Measurements on WO3 (distorted ReO3 type) find a formation enthalpy of -200 kcal/mol (298 K). When tungstic oxide (space group #113) is calculated with PBE (remark: doubtful: it includes the strain energy of another functional's geometry), the E$_{form}$ is -2.15 eV atom⁻¹.

When ordered Na$_{1.5}$Li$_{1.5}$P (space group #156) is calculated with revPBE (remark: doubtful: it includes the strain energy of another functional's geometry), the E$_{form}$ is -0.43 eV atom⁻¹.

We ran PBE+U on RbMnNiF$_{6}$ (space group #74) and found that its E$_{form}$ is -2.74 eV atom⁻¹.

We ran PET-OMat-S (machine-learned potential) on Ge2Si3C5 (space group Cm) and found that its E$_{form}$ is -0.01 eV atom⁻¹.

When Zr$_{4}$CdSnC$_{2}$ (space group #187) is calculated with PBE, the E$_{form}$ is -0.75 eV atom⁻¹.

Experiment gives Ni2P (P-62m) a formation enthalpy of -44 kcal/mol (298 K). When dinickel phosphide (space group #189) is calculated with SevenNet-l3i5 (machine-learned potential), the E$_{form}$ is -0.51 eV atom⁻¹.

As measured, SiC (phase not stated) has a formation enthalpy of -65.3 kJ/mol (298 K, marked uncertain). When SiC (space group R3m) is calculated with MS2 (remark: doubtful: it includes the strain energy of another functional's geometry), the E$_{form}$ is -0.11 eV atom⁻¹.

We ran PET-OMat-S (machine-learned potential) on GaBAsSb (space group #160) and found that its E$_{form}$ is 0.07 eV atom⁻¹.

When AlScSi$_{2}$O$_{7}$ (space group #5) is calculated with PBE (remark: doubtful: it includes the strain energy of another functional's geometry), the E$_{form}$ is -2.97 eV atom⁻¹.

We ran r2SCAN on Ga$_{2}$YN$_{3}$ (space group #71) and found that its E$_{form}$ is -0.66 eV atom⁻¹.

We ran PBEsol on CsLi$_{2}$CuS$_{2}$ (space group #187) and found that its E$_{form}$ is -0.16 eV atom⁻¹.

When PtIr$_{2}$NiSi$_{4}$ (space group #6) is calculated with r2SCAN, the E$_{form}$ is -0.69 eV atom⁻¹.

Experimentally, CdS (P63mc) has a formation enthalpy of -162 kJ/mol, or -0.8395 eV/atom (298 K). We ran optB88-vdW on cadmium(II) sulfide (space group #187) and found that its E$_{form}$ is -0.46 eV atom⁻¹.

We ran PBE+D3(BJ) on TlGaSeTe (space group #187) and found that its E$_{form}$ is -0.24 eV atom⁻¹.

When ordered GeS$_{1.5}$Te$_{0.5}$ (space group #46) is calculated with PBE, the E$_{form}$ is -0.08 eV atom⁻¹.

We ran LDA on cubic spinel zinc gallate and found that its E$_{form}$ is -2.12 eV atom⁻¹.

We ran LDA on MoRe3S4Te4 (space group R3m) and found that its E$_{form}$ is -0.56 eV atom⁻¹.

When Sr$_{2}$MgB$_{2}$Se$_{6}$ (space group #12) is calculated with SevenNet-l3i5 (machine-learned potential), the E$_{form}$ is -0.97 eV atom⁻¹.

When Ti$_{2}$P$_{2}$As$_{3}$I$_{3}$ (space group #8) is calculated with PET-OMat-S (machine-learned potential) (remark: doubtful: it includes the strain energy of another functional's geometry), the E$_{form}$ is -0.26 eV atom⁻¹.

We ran PET-MAD-S 1.6 (machine-learned potential) on LuGaPAs (space group #25) and found that its E$_{form}$ is -0.69 eV atom⁻¹.

Experiment gives PbTiO3 (distorted CaTiO3 type, P4mm) a formation enthalpy of -286.5 kcal/mol, or -2.485 eV/atom (298 K). When cubic lead titanium oxide (space group #221) is calculated with LDA (remark: doubtful: it includes the strain energy of another functional's geometry), the E$_{form}$ is -2.63 eV atom⁻¹.

We ran PBEsol on ordered Cd$_{0.25}$Zn$_{0.75}$F$_{2}$ (space group #12) and found that its E$_{form}$ is -2.25 eV atom⁻¹.

We ran BLYP on TaRhCo2 (space group P4/mmm) (remark: doubtful: it includes the strain energy of another functional's geometry) and found that its E$_{form}$ is -0.26 eV atom⁻¹.

We ran PET-OMat-S (machine-learned potential) on TaCu (space group P-6m2) and found that its E$_{form}$ is 0.25 eV atom⁻¹.